Zn₂GaO₂N(202̄1) surface [P6₃mc, hexagonal] was studied in DFT-r2SCAN (remark: may be polar), where its surface energy equals 1.6 J/m2.
Within DFT-r2SCAN, the (211) facet of zirconium cadmium oxide (Zr₃CdO) [Pm3̄m, cubic] is found to have a surface energy of 1.6 J/m2.